formula, case, functional, remark, kinetic energy of all atoms neither sputtered nor reflected at the end of the run (509 fs) [eV], ΔPE at the last time step (509 fs) [eV], cumulative energy removed by heat-bath damping at the end of the run (t = 509 fs) [eV]
clean Ge(100)-p(2×2) with buckled dimers, "one impact of a neutral 25 eV Ar atom, arriving at 90° to the surface plane, directed at a point 0.1 Å from the highest germanium atom, line of approach 0.10 Å from top Ge and 1.87 Å from Ge 1.6 Å down from the top, target at 0 K", r2SCAN molecular dynamics, "the slab is thin for this impact; one trajectory, not a mean", 4.81, 9.79, 8.48